Computed values

## Ge(111) covered by V2O5(001)
r2SCAN+rVV10 with HSE06 band edges results
valence band discontinuity ΔE_v (positive if higher in V2O5): -2.73 eV
conduction band discontinuity ΔE_c (positive if higher in V2O5): -0.569 eV

## Fm-3m Ar(110) on R-3m KLaS2(10-14)
r2SCAN+rVV10 with HSE06 band edges results
valence band discontinuity ΔE_v (positive if higher in Ar): -5.62 eV
conduction band discontinuity ΔE_c (positive if higher in Ar): 1.35 eV

## F-43m SiC(110) on Fd-3m C(110)
r2SCAN+rVV10 with HSE06 band edges results
valence band discontinuity ΔE_v (positive if higher in SiC): -0.254 eV
conduction band discontinuity ΔE_c (positive if higher in SiC): -3.33 eV
measured: C on SiC (4H): Schottky barrier for holes = 2.7 eV (graphite multilayer contact, solid state graphitization), Schottky barrier for electrons = 0.91 eV (transferred CVD graphene contact, zero bias, thermionic emission J-V-T)

## GeSb2Te4(0001) covered by PtS2(0001)
r2SCAN+rVV10 with HSE06 band edges results
valence band discontinuity ΔE_v (positive if higher in PtS2): -0.904 eV
conduction band discontinuity ΔE_c (positive if higher in PtS2): 0.0685 eV

## I41/a CaMoO4(001) on C2/c Y2MoO6(010)
r2SCAN+rVV10 with HSE06 band edges results
valence band discontinuity ΔE_v (positive if higher in CaMoO4): -0.850 eV
conduction band discontinuity ΔE_c (positive if higher in CaMoO4): 0.638 eV

## NbRuSb(100) covered by BaO(100)
r2SCAN+rVV10 with HSE06 band edges results
valence band discontinuity ΔE_v (positive if higher in BaO): -1.37 eV
conduction band discontinuity ΔE_c (positive if higher in BaO): 0.865 eV

## RbTmS2(10-14) covered by KDyS2(10-14)
r2SCAN+rVV10 with HSE06 band edges results
remark: 4f levels left out
valence band discontinuity ΔE_v (positive if higher in KDyS2): -0.106 eV
conduction band discontinuity ΔE_c (positive if higher in KDyS2): -0.127 eV

## Cmc21 Rb2S3(010) on Ibam Na3AgO2(001)
r2SCAN+rVV10 with HSE06 band edges results
valence band discontinuity ΔE_v (positive if higher in Rb2S3): -1.09 eV
conduction band discontinuity ΔE_c (positive if higher in Rb2S3): -0.986 eV

## AlAs(111)A covered by PrNbO4(22-1)
r2SCAN+rVV10 with HSE06 band edges results
remark: 4f levels left out
valence band discontinuity ΔE_v (positive if higher in PrNbO4): -3.15 eV
conduction band discontinuity ΔE_c (positive if higher in PrNbO4): 0.105 eV

## ferroelectric orthorhombic HfO2(110) covered by AgBr(110)
r2SCAN+rVV10 with HSE06 band edges results
valence band discontinuity ΔE_v (positive if higher in AgBr): 1.63 eV
conduction band discontinuity ΔE_c (positive if higher in AgBr): -2.46 eV

## Fm-3m RbCl(100) on I4/mmm Ba4As2O(001)
r2SCAN+rVV10 with HSE06 band edges results
valence band discontinuity ΔE_v (positive if higher in RbCl): -4.13 eV
conduction band discontinuity ΔE_c (positive if higher in RbCl): 1.03 eV

## CdSiAs2(110) covered by MnO2(100)
r2SCAN+rVV10 with HSE06 band edges results
valence band discontinuity ΔE_v (positive if higher in MnO2): -1.27 eV
conduction band discontinuity ΔE_c (positive if higher in MnO2): -0.946 eV

## InP(111)B covered by Ge2Sb2Te5(0001)
r2SCAN+rVV10 with HSE06 band edges results
valence band discontinuity ΔE_v (positive if higher in Ge2Sb2Te5): 0.0686 eV
conduction band discontinuity ΔE_c (positive if higher in Ge2Sb2Te5): -0.980 eV

## Fm-3m Na2Se(110) on I-42d CuGaSe2(110), fit 2
r2SCAN+rVV10 with HSE06 band edges results
valence band discontinuity ΔE_v (positive if higher in Na2Se): -1.12 eV
conduction band discontinuity ΔE_c (positive if higher in Na2Se): 0.467 eV

## Cu2O(110) covered by cubic CdSe(110), lattice match 2
r2SCAN+rVV10 with HSE06 band edges results
valence band discontinuity ΔE_v (positive if higher in CdSe): -0.708 eV
conduction band discontinuity ΔE_c (positive if higher in CdSe): -1.27 eV

## CsHgF3(100) covered by SrMg2N2(0001)
r2SCAN+rVV10 with HSE06 band edges results
valence band discontinuity ΔE_v (positive if higher in SrMg2N2): 1.52 eV
conduction band discontinuity ΔE_c (positive if higher in SrMg2N2): 2.13 eV

## SrBi2O4(100) covered by tetragonal ZrO2(001), lattice match 2
r2SCAN+rVV10 with HSE06 band edges results
valence band discontinuity ΔE_v (positive if higher in ZrO2): -1.05 eV
conduction band discontinuity ΔE_c (positive if higher in ZrO2): 1.10 eV

## rhombohedral GeTe(11-20) covered by YF3(010)
r2SCAN+rVV10 with HSE06 band edges results
valence band discontinuity ΔE_v (positive if higher in YF3): -6.15 eV
conduction band discontinuity ΔE_c (positive if higher in YF3): 3.46 eV

## trigonal La2O3(0001) covered by ZnWO4(010)
r2SCAN+rVV10 with HSE06 band edges results
valence band discontinuity ΔE_v (positive if higher in ZnWO4): -1.17 eV
conduction band discontinuity ΔE_c (positive if higher in ZnWO4): -2.10 eV

## AgYTe2(001) covered by Ho2O3(100)
r2SCAN+rVV10 with HSE06 band edges results
remark: 4f levels left out
valence band discontinuity ΔE_v (positive if higher in Ho2O3): -2.87 eV
conduction band discontinuity ΔE_c (positive if higher in Ho2O3): 1.23 eV

## P4/nmm AgLaOS(001) on P4mm PbTiO3(100)
r2SCAN+rVV10 with HSE06 band edges results
valence band discontinuity ΔE_v (positive if higher in AgLaOS): 0.0550 eV
conduction band discontinuity ΔE_c (positive if higher in AgLaOS): -0.409 eV

## Y2O3(110) covered by InSe(0001) (P63/mmc)
r2SCAN+rVV10 with HSE06 band edges results
valence band discontinuity ΔE_v (positive if higher in InSe): 0.734 eV
conduction band discontinuity ΔE_c (positive if higher in InSe): -3.82 eV

## hexagonal Si3N4(10-10) covered by BeS(110)
r2SCAN+rVV10 with HSE06 band edges results
valence band discontinuity ΔE_v (positive if higher in BeS): 0.269 eV
conduction band discontinuity ΔE_c (positive if higher in BeS): -1.44 eV

## AlInP2(100) [zincblende (110)] covered by CuAlS2(101)
r2SCAN+rVV10 with HSE06 band edges results
valence band discontinuity ΔE_v (positive if higher in CuAlS2): -0.271 eV
conduction band discontinuity ΔE_c (positive if higher in CuAlS2): 0.677 eV

## P63/mmc Al5C3N(0001) on Fm-3m ThO2(111)
r2SCAN+rVV10 with HSE06 band edges results
valence band discontinuity ΔE_v (positive if higher in Al5C3N): 2.61 eV
conduction band discontinuity ΔE_c (positive if higher in Al5C3N): -1.13 eV

## Sr2ZnN2(001) covered by KMnF3(100)
r2SCAN+rVV10 with HSE06 band edges results
valence band discontinuity ΔE_v (positive if higher in KMnF3): -1.35 eV
conduction band discontinuity ΔE_c (positive if higher in KMnF3): 2.11 eV

## GaF3(10-14) covered by KBiS2(11-20)
r2SCAN+rVV10 with HSE06 band edges results
valence band discontinuity ΔE_v (positive if higher in KBiS2): 5.01 eV
conduction band discontinuity ΔE_c (positive if higher in KBiS2): -1.06 eV

## Mg2Sn(110) covered by hexagonal CdSe(11-20), lattice match 3
r2SCAN+rVV10 with HSE06 band edges results
valence band discontinuity ΔE_v (positive if higher in CdSe): -1.70 eV
conduction band discontinuity ΔE_c (positive if higher in CdSe): -0.286 eV

## Cmcm La3TaO7(001) on Pm-3m SrTiO3(110)
r2SCAN+rVV10 with HSE06 band edges results
valence band discontinuity ΔE_v (positive if higher in La3TaO7): -0.287 eV
conduction band discontinuity ΔE_c (positive if higher in La3TaO7): 1.31 eV

## FeAs2(001) covered by ZnGa2O4(111), lattice match 2
r2SCAN+rVV10 with HSE06 band edges results
valence band discontinuity ΔE_v (positive if higher in ZnGa2O4): -3.01 eV
conduction band discontinuity ΔE_c (positive if higher in ZnGa2O4): 0.0810 eV

## Fd-3m ZnCr2O4(111) on P63/m Ba4Ta2O9(0001)
r2SCAN+rVV10 with HSE06 band edges results
valence band discontinuity ΔE_v (positive if higher in ZnCr2O4): 0.336 eV
conduction band discontinuity ΔE_c (positive if higher in ZnCr2O4): -1.01 eV

## Xe(111) covered by hexagonal Si3N4(0001), lattice match 2
r2SCAN+rVV10 with HSE06 band edges results
valence band discontinuity ΔE_v (positive if higher in Si3N4): 2.34 eV
conduction band discontinuity ΔE_c (positive if higher in Si3N4): 1.16 eV